crystal	system	functional	remark	result
amorphous In-Ga-Zn-O (In:Ga:Zn = 1:3:6)	O atom (bonded to 3 Ga at 1.84 to 1.93 Å), undefected host, quenched structure no. 6	HSE06 on r²SCAN geometries	such values missed their lab check; a learned potential made the glass	¹⁷O quadrupole coupling C_Q (eQV_zz/h) 5.05 MHz
gaseous RhBr4	name: rhodium tetrabromide	G0W0@ωB97X-D3(BJ)//ωB97X-D3(BJ)	not checked against measurements	ionization energy of occupied level 19, counted from the highest, degenerate levels grouped 14.0 eV; ionization energy of occupied level 20, counted from the highest, degenerate levels grouped 24.1 eV; ionization energy of occupied level 21, counted from the highest, degenerate levels grouped 24.4 eV; ionization energy of occupied level 22, counted from the highest, degenerate levels grouped 24.7 eV
indium phosphide (InP)	H–O complex (Hᵢ–O_P), charge +1, spin 1/2, about C3v symmetry, nucleus: P with 4 In at 2.55 to 2.59 Å, 4.11 Å from the atom with the most spin, mean of 6 alike	PBEsol on HSE06 geometries	this charge is never the stable one; the isotropic part lacks core polarization; in a test radical the isotropic part was over 25% off the all-electron value	A_iso(³¹P) 3.54 MHz; ³¹P dipolar HFC A_dip (A∥ = A_iso + 2A_dip) 3.48 MHz
Li diffusion along the Σ11 (113)[11̄0] symmetric tilt grain boundary in fcc Rh	-	r2SCAN	this method missed its lab check	E(substitutional Li) − E(most stable Li state there) 0.00 eV; energy of the Li–vacancy complex on Rh sites above the most stable Li configuration there 1.30 eV; E(Li interstitial or interstitialcy) − E(most stable Li state there) 1.44 eV
SiH₂Cl₂* → SiH₂Cl* + Cl* on Si-terminated C54-TiSi₂(111) with 15.4 F/nm² preadsorbed	surface cell area 1.36 nm²	RPBE//rev-vdW-DF2	the surface itself rearranges; the layer rearranges into a lower form than its reference; the layer has a lower arrangement that the search missed; counts from the reactant's rearranged layer; may include a further rebuilding of the surface; the reactant is unbound in this method, so this means little	ETS − EIS, with the adsorbed reactant as initial state 2.76 eV
alpha-quartz silica	Zr–Zr complex (Zr_Si–Zr_Si), charge +1, spin 1/2, about C1 symmetry, nucleus: O with 2 Zr at 2.10 to 2.17 Å, with the most spin	DD-PBE0 on HSE06 geometries	-	isotropic part of the ¹⁷O hyperfine tensor -51.2 MHz; anisotropic ¹⁷O hyperfine coupling constant b (A∥ = a + 2b) -133 MHz; ¹⁷O quadrupolar coupling constant CQ -15.8 MHz; Voronoi spin population of the atom 0.933 electrons
sandwich of non-crystalline SiO₂ between TaN(001) slabs (oxygen content raised by 4.0 atoms per nm²)	added O atom (bonded to 4 Ta at 2.04 to 2.10 Å; 3.3 Å into the electrode from the electrode's outer plane) at interstitial O (3.3 Å into the electrode from the electrode's outer plane) in a stack	PBEsol ΔSCF on r²SCAN geometries	atoms' shifts narrowly missed their lab check; one small model of the interface; includes a wider rearrangement of the stack; the shift's zero is unsure by a few tenths of an eV; includes this model's interface dipole	O 1s XPS chemical shift from the mean binding energy 3–5.5 Å from the metal electrode in defect-free amorphous SiO₂ -1.05 eV; O 1s initial-state BE shift relative to the average for atoms between 3 and 5.5 Å from the metal in pristine amorphous SiO₂ 0.96 eV; O 1s final-state shift relative to the mean line of defect-free amorphous SiO₂ between 3 and 5.5 Å from the metal -2.01 eV
Cl_O defect in amorphous InGaZnO₄ with a low mass density of 5.24 g cm⁻³	on a host O site, original nearest neighbours Zn (2.02 Å), Zn (2.04 Å), In (2.22 Å) and In (2.23 Å)	HSE06	a learned potential made the glass; not checked against measurements; one site in one model	Fermi level, counted upwards from the conduction band minimum, at which the ion takes two electrons and parts into a neutral O vacancy and a distant ion (charge +1) 0.61 eV
breaking of the Si-N bond of the SiN_x model cluster SiF₃-N(SiH₃)₂ by the H₃PO₄/H₃O⁺ pair in water	associative mechanism, 3 additional explicit waters, preformed etchant complex at 1 mol/L	PBE0-D3(BJ)/SMD//B3LYP-D4	this method missed its lab check	ΔGRC relative to isolated reactants (T = 25 °C) 38.4 kJ/mol; activation free energy from the separated reactants to the first transition state (Si–O bond formation) at 25 °C 44.9 kJ/mol; Gibbs free energy of the first intermediate (adduct) relative to the separated reactants at 25 °C 30.3 kJ/mol; relative Gibbs energy of TS2 (hydrogen transfer, 25 °C, separated reactants as zero) 40.4 kJ/mol; free energy of intermediate 2 (an adduct) with respect to the isolated reactants at 25 °C 22.5 kJ/mol; ΔG(separated reactants → Si-N cleavage TS3) at 25 °C 38.4 kJ/mol
transition state for the gas-phase silylation reaction CoCl₂ + Si₂H₆ → Co(SiH₃)Cl + SiH₃Cl	multiplicity 4	ωB97X-D3(BJ)	-	Si-Cl distance (forming bond) 2.29 angstrom; Mayer bond order between the bond-forming Si and Cl atoms 0.68
interstitial O near the interface of ZrO₂/SiO₂ on Si(001)	6.5 Å into the Si from interface 1, the upper (001) face of Si against SiO2, bonded to 2 Si at charge 0, Fermi level at the VBM of Si, against O2 molecules	HISS	one site in one model; not converged with the cell's size; not checked against measurements	formation energy of the 0 charge state -3.02 eV
F-decorated O vacancy near the interface of amorphous La₂O₃ on amorphous SiO₂	0.5 Å from interface 1 on the amorphous La₂O₃ side	HISS	one site in one model; a nearby site is lower; a lower state of another sort isn't counted; a lower structure may be missing; not checked against measurements	binding energy Eb referenced to an isolated F atom, positive for a bound state, for the Fermi level at the valence band maximum of amorphous La₂O₃ 5.31 eV